Formula & Symmetry & Method & Result & lab value \\
\hline
TiTeSe & P3m1 & optB86b-vdW & ρ$_{calc}$ 5.70 g cm⁻³; ΔE vs. competing phases 11 meV/atom; density of states at the Fermi level 0.46 per eV per atom & TiTeSe (CdI2 type, P-3m1): density = 5.79 g/cm³ (X-ray diffraction) \\
TcPd$_{9}$CAs & Pmmm & r2SCAN & ρ$_{calc}$ 10.65 g cm⁻³; cohesive energy 4.48 eV per atom; density of states at the Fermi level 0.527 per eV per atom & - \\
TlBiTe$_{2}$ & R-3m & r2SCAN & ρ$_{calc}$ 7.78 g cm⁻³; ΔE vs. competing phases -40 meV/atom; cohesive energy 2.58 eV per atom & density = 8.15 g/cm³ (X-ray density) \\
Co$_{3}$Si & Pm-3m & PBE & ρ$_{calc}$ 8.08 g cm⁻³; ΔE vs. competing phases 84 meV/atom; cohesive energy 5.15 eV per atom; density of states at the Fermi level 1.41 per eV per atom & - \\
TlCa$_{2}$BiO$_{6}$ & R3 & r2SCAN & ρ$_{calc}$ 6.79 g cm⁻³; ΔE vs. competing phases -13 meV/atom; cohesive energy 4.44 eV per atom & - \\
Zn$_{2}$TeSe & R3m & r2SCAN+rVV10 & ρ$_{calc}$ 5.55 g cm⁻³; ΔE vs. competing phases 31 meV/atom; cohesive energy 2.79 eV per atom & - \\
Ba$_{2}$SrH$_{6}$ & P-62m & r2SCAN & ρ$_{calc}$ 4.02 g cm⁻³; ΔE vs. competing phases 5 meV/atom; cohesive energy 2.85 eV per atom & - \\
Mn$_{16}$Al$_{26}$Pb$_{5}$ & P4/mmm & r2SCAN & ρ$_{calc}$ 5.72 g cm⁻³; ΔE vs. competing phases 32 meV/atom; cohesive energy 3.61 eV per atom; density of states at the Fermi level 0.42 per eV per atom & - \\
LuScO$_{2}$Cl$_{2}$ & P2/m & r2SCAN & ρ$_{calc}$ 5.00 g cm⁻³; ΔE vs. competing phases 8 meV/atom; cohesive energy 6.09 eV per atom & - \\
Mo$_{3}$O$_{2}$S$_{7}$ & Amm2 & r2SCAN+D4 & ρ$_{calc}$ 3.70 g cm⁻³; ΔE vs. competing phases 77 meV/atom & - \\
BaPd$_{3}$ & R-3m & r2SCAN & ρ$_{calc}$ 9.28 g cm⁻³; ΔE vs. competing phases -2 meV/atom; cohesive energy 4.09 eV per atom; density of states at the Fermi level 0.76 per eV per atom & - \\
NaAlS$_{2}$ & R-3m & r2SCAN & ρ$_{calc}$ 2.66 g cm⁻³; ΔE vs. competing phases 41 meV/atom; cohesive energy 4.02 eV per atom & - \\
La$_{2}$IrGe$_{2}$ & Cmcm & r2SCAN+rVV10 & ρ$_{calc}$ 8.66 g cm⁻³; cohesive energy 5.71 eV per atom; density of states at the Fermi level 0.467 per eV per atom & - \\
CsAlSiO$_{4}$ & F-43m & r2SCAN & ρ$_{calc}$ 3.57 g cm⁻³; ΔE vs. competing phases 48 meV/atom; cohesive energy 5.89 eV per atom & - \\
Rb2HfF6 & P-3m1 & r2SCAN & ρ$_{calc}$ 4.99 g cm⁻³; ΔE vs. competing phases -20 meV/atom; cohesive energy 5.16 eV per atom & - \\
matlockite-type CaHBr & - & r2SCAN & ρ$_{calc}$ 3.32 g cm⁻³; ΔE vs. competing phases -36 meV/atom; cohesive energy 3.45 eV per atom & density = 3.41 g/cm³ (PbFCl type) \\
4H-SnS$_{2}$ & - & r2SCAN+rVV10 & ρ$_{calc}$ 4.38 g cm⁻³; ΔE vs. competing phases -86 meV/atom; cohesive energy 3.73 eV per atom & SnS2 (P-3m1): density = 4.47 g/cm³, cohesive energy = 3.49 eV per atom (heats of formation) \\
CaICl & P4/nmm & r2SCAN & ρ$_{calc}$ 2.38 g cm⁻³; cohesive energy 3.73 eV per atom & - \\
KPt$_{2}$P$_{2}$ & C2/m & r2SCAN & ρ$_{calc}$ 7.41 g cm⁻³; cohesive energy 4.42 eV per atom; density of states at the Fermi level 0.279 per eV per atom & - \\
Lu$_{2}$O$_{2}$Te & P-3m1 & r2SCAN & ρ$_{calc}$ 9.49 g cm⁻³; ΔE vs. competing phases 89 meV/atom; cohesive energy 6.40 eV per atom & - \\
Fe$_{3}$GaAlB$_{3}$ & Cmcm & r2SCAN & ρ$_{calc}$ 6.29 g cm⁻³; ΔE vs. competing phases 64 meV/atom; cohesive energy 5.07 eV per atom; density of states at the Fermi level 0.20 per eV per atom & - \\
δ-YH$_{2}$ & Fm-3m & r2SCAN & ρ$_{calc}$ 4.29 g cm⁻³; cohesive energy 3.73 eV per atom; density of states at the Fermi level 0.216 per eV per atom & density = 4.41 g/cm³ \\
CsYCdSe$_{3}$ & Cmcm & r2SCAN & ρ$_{calc}$ 4.93 g cm⁻³; ΔE vs. competing phases -6 meV/atom; cohesive energy 3.86 eV per atom & density = 5.114 g/cm³ (orthorhombic, 153 K, calculated from X-ray cell) \\
PtPb$_{2}$ & I4/mcm & r2SCAN & ρ$_{calc}$ 14.15 g cm⁻³; ΔE vs. competing phases 61 meV/atom; cohesive energy 3.94 eV per atom; density of states at the Fermi level 0.48 per eV per atom & - \\
SrPtCd & Pnma & PBE & ρ$_{calc}$ 8.79 g cm⁻³; ΔE vs. competing phases -25 meV/atom; cohesive energy 3.31 eV per atom; density of states at the Fermi level 0.35 per eV per atom & - \\
Rb$_{7}$GdO$_{5}$ & P1 & r2SCAN & ρ$_{calc}$ 4.33 g cm⁻³; ΔE vs. competing phases 3 meV/atom; cohesive energy 3.42 eV per atom & - \\
KSr$_{5}$TaO$_{8}$ & Immm & PBEsol & ρ$_{calc}$ 5.12 g cm⁻³ & - \\
EuAl2Ge2 & P-3m1 & r2SCAN & ρ$_{calc}$ 5.27 g cm⁻³; cohesive energy 3.94 eV per atom; density of states at the Fermi level 0.27 per eV per atom & - \\
LaNi$_{3}$ & R-3m & r2SCAN & ρ$_{calc}$ 8.70 g cm⁻³; ΔE vs. competing phases 7 meV/atom; cohesive energy 4.73 eV per atom; density of states at the Fermi level 0.97 per eV per atom & - \\
Ba3Ga3SiH & Imm2 & r2SCAN+rVV10 & ρ$_{calc}$ 4.92 g cm⁻³; ΔE vs. competing phases 91 meV/atom; cohesive energy 3.37 eV per atom; density of states at the Fermi level 0.56 per eV per atom & - \\
CsCl-type LuPd & Pm-3m & PBE & ρ$_{calc}$ 11.42 g cm⁻³; cohesive energy 4.85 eV per atom; density of states at the Fermi level 0.56 per eV per atom & - \\
KIr2Si2 & I4/mmm & r2SCAN & ρ$_{calc}$ 8.60 g cm⁻³; cohesive energy 5.44 eV per atom; density of states at the Fermi level 0.40 per eV per atom & - \\